| crystal | space group | system | theory | remark | E_rel (reference: C2/m ordering, 47% unlike pairs) [meV/atom] |
|---|---|---|---|---|---|
| Co3 Fe1 Si2 | Cm | Cm site ordering, fraction of unlike pairs = 38% | PET-OMat-S (machine-learned potential) | doubtful | 21.05 |